Simulation summary

TASK predicts that a regular O atom (as a self-trapping site) near the interface of amorphous Al2O3 on amorphous InGa3Zn2O8 (1.9 Å into the amorphous Al2O3 from interface 2, at a site bonded to 2 Al) (remark: one site in one model; shallow levels aren't counted) has a stable charge across the gap of amorphous InGa3Zn2O8 of 0.00 e.